Computed values

pristine Co(0001), F atom (bonded to W, and to Co of the surface; F-W 1.94 Å, F-surface Co 2.14 Å; one of 2 alike) of intact adsorbed WF6, adsorbate coverage of 1.19 per nm² / r2SCAN ΔSCF on r2SCAN+rVV10 geometries (remark: not checked against measurements; partly dissociated, with a bond stretched by over 18%) / BE(F 1s) + Φ(adsorbate-free surface) − BE(F 1s, F bonded to W in WF6 gas): -4.08 eV / F 1s BE shift, initial-state part (adsorbate-free surface WF added, reference: F bonded to W in gas-phase WF6): -1.14 eV / F 1s BE shift due to final-state effects, referenced to F bound to W in WF6 vapor (WF of the adsorbate-free surface added to the BE): -2.94 eV
amorphous Ga-Zn-O with Ga:Zn = 2:1, Ga atom (with a share of the trapped electrons; neighbours O at 1.85 and 1.95 Å; nearest metal Zn at 2.43 Å; 3.57 Å from the defect) at interstitial H (charge -1; as a hydroxyl; nearest metals Ga at 2.4 Å, Zn at 2.4 Å, Zn at 2.5 Å, Ga at 3.0 Å and Ga at 3.4 Å) / r2SCAN (remark: not checked against measurements; a learned potential made the glass; metals trap two of the electrons; includes a lasting rearrangement of the glass; without the cell's charged background, about 0.2 eV higher per unit of positive charge; with the core hole its sign may differ) / Ga 1s binding energy shift in the initial-state approximation, relative to the Ga mean in the pristine film: -0.07 eV / initial-state Ga 1s core-level binding energy shift relative to the same atom in the defect-free structure: -0.41 eV